a threefold-coordinated Ga with a dangling bond, bonded to two As and one O, near the interface of Al₂O₃ on the Ga-terminated GaAs(001) surface (0.8 Å into the GaAs from interface 1, the upper cation-terminated (001) face of GaAs against Al2O3, total charge 0, reaction: Ga-H → bare Ga + H in a nearby bond) was studied in HISS (remark: one path at one site in one model; the bonds that change differ from those named; a higher saddle may be missing; more than one step, with one saddle converged; not checked against measurements), where its forward barrier equals 2.30 eV and its reverse barrier equals 0.72 eV. Within PBE0-D3(BJ)//ωB97X-D3(BJ), the gas-phase dissociative electron attachment e⁻ + CuH(acac) → Cu(acac) + H⁻ (acac: acetylacetonato) (remark: not checked against measurements) is found to have a thermochemical threshold energy at 0 K of 1.36 eV.